DFT results

Calculations on orthorhombic Cu₈In₂SnPbSb₄ [#65] with DFT-PBEsol (remark: doubtful: it relaxed to a cell whose proportions differ from the given one's by over 8%) yield a softest optical mode frequency at q = 0 (negative if unstable) of -76.19 cm⁻¹.
With DFT-HSE06, we obtain for AgAuNiBi [P3m1] a softest optical mode frequency at q = 0 (negative if unstable) of 32.10 cm⁻¹.
With MACE-MPA-0+D3(BJ) (machine-learned potential), we obtain for BaCaTi2O6 [Pmm2] a softest optical mode frequency at q = 0 (negative if unstable) of -48.37 cm⁻¹.
Calculations on orthorhombic CuCoSnSe₄ [#74] with DFT-PBEsol yield a softest optical mode frequency at q = 0 (negative if unstable) of 50.80 cm⁻¹.
With rigid-ion Morse (force field), we obtain for tetragonal BaMgO₂ [#129] a softest optical mode frequency at q = 0 (negative if unstable) of 63.02 cm⁻¹.
Calculations on orthorhombic RhCu₂Al₄ [#65] with DFT-PBEsol yield a softest optical mode frequency at q = 0 (negative if unstable) of 98.85 cm⁻¹.
With DFT (LDA), we obtain for tetragonal CoNi₂Ga [#123] a softest optical mode frequency at q = 0 (negative if unstable) of 166.3 cm⁻¹.
With DFT-r2SCAN, we obtain for tetragonal Pb₄Ga₄GeS₁₂ [#114] ((001) in-plane biaxial strain of +2.4%) a softest optical mode frequency at q = 0 (negative if unstable) of 26.37 cm⁻¹.
Calculations on orthorhombic Ga₂BN₃ [#44] (at 10 gigapascals) with MACE-MPA-0 (machine-learned potential) yield a softest optical mode frequency at q = 0 (negative if unstable) of 153.9 cm⁻¹.
Calculations on tetragonal IrCu₅ [#123] with DFT-PBEsol yield a softest optical mode frequency at q = 0 (negative if unstable) of 79.05 cm⁻¹.
With SevenNet-0 (machine-learned potential), we obtain for tetragonal NbAg₈ [#139] a softest optical mode frequency at q = 0 (negative if unstable) of 76.44 cm⁻¹.
With DFT-PBEsol, we obtain for tetragonal Ba₂PdHg₃Ga₄ [#115] a softest optical mode frequency at q = 0 (negative if unstable) of -26.65 cm⁻¹.
With MACE-MPA-0 (machine-learned potential), we obtain for trigonal ZrCo₂Sb₂ [#164] a softest optical mode frequency at q = 0 (negative if unstable) of 60.37 cm⁻¹.
With PET-OMat-S (machine-learned potential), we obtain for YAlGaN3 [Imm2] a softest optical mode frequency at q = 0 (negative if unstable) of -227.9 cm⁻¹.
Calculations on tetragonal ordered Sr₀.₅Ca₀.₅S₂ [#125] with PET-OMAD-S (machine-learned potential) yield a softest optical mode frequency at q = 0 (negative if unstable) of 68.24 cm⁻¹.
With DFT-PBEsol, we obtain for tetragonal FeAl₄ [#87] a softest optical mode frequency at q = 0 (negative if unstable) of 162.7 cm⁻¹.